Computed values

crystal, symmetry, case, theory, result, expt.
MgSiO3, No. 44, -, rigid-ion Morse (force field), wavenumber of the lowest-lying optical phonon at the Brillouin zone centre (negative if imaginary) -107.8 1/cm, -
HfS3, No. 11, +3% biaxial strain in the (001) plane, DFT-LDA, calculated band gap Eg 1.02 eV, "unstrained HfS3 (ZrSe3 type, P21/m): optical gap 2.8 eV (optical absorption)"